DFT results

With SevenNet-l3i5 (machine-learned potential), we obtain for SnSi₅Ge₆ (No. 5) a lowest optical phonon frequency at Γ (imaginary shown as negative) of 80.14 cm^-1.

With SevenNet-0 (machine-learned potential), we obtain for calcium titanium lead oxide (Ca₂TiPbO₆) (No. 123) a lowest optical phonon frequency at Γ (imaginary shown as negative) of -227.4 cm^-1.

With PBEsol, we obtain for iron arsenide (FeAs) (No. 194) (lattice parameters set to FeSb values) a lowest optical phonon frequency at Γ (imaginary shown as negative) of 47.49 cm^-1.

Calculations on PbSi7C8 (Pm) with PBEsol yield a lowest optical phonon frequency at Γ (imaginary shown as negative) of 89.98 cm^-1.

Calculations on TiSiO₄ (No. 65) (ε_biax = +1.5% in the (001) plane) with rigid-ion Morse (force field) yield a lowest optical phonon frequency at Γ (imaginary shown as negative) of 102.2 cm^-1.

Calculations on Si5C3 (P-43m) (+3% biaxial strain in the (001) plane) with PBEsol+D3 yield a lowest optical phonon frequency at Γ (imaginary shown as negative) of 241.1 cm^-1.

With PET-MAD-S 1.6 (machine-learned potential), we obtain for TaRe₃S₄Te₄ (No. 160) a lowest optical phonon frequency at Γ (imaginary shown as negative) of 86.92 cm^-1.

With SevenNet-l3i5 (machine-learned potential), we obtain for barium niobium oxide (Ba₂Nb₂O₇) (No. 36) a lowest optical phonon frequency at Γ (imaginary shown as negative) of 18.48 cm^-1.

With PET-OMat-S (machine-learned potential), we obtain for sinoite (Si₂N₂O) (ε_biax = -2% in the (010) plane) a lowest optical phonon frequency at Γ (imaginary shown as negative) of 190.3 cm^-1.

Calculations on ferroelectric LiTaO₃ ([112̄0] axis strained uniaxially by +1.5%) with r²SCAN yield a lowest optical phonon frequency at Γ (imaginary shown as negative) of 141.4 cm^-1.

With LDA, we obtain for CuI (P4/nmm) (-1% uniaxial strain along [110]) a lowest optical phonon frequency at Γ (imaginary shown as negative) of 37.67 cm^-1.

With PBE+D3(BJ)+SOC, we obtain for cubic SrF₂ (ε_biax = -2% in the (110) plane) a lowest optical phonon frequency at Γ (imaginary shown as negative) of 234.1 cm^-1.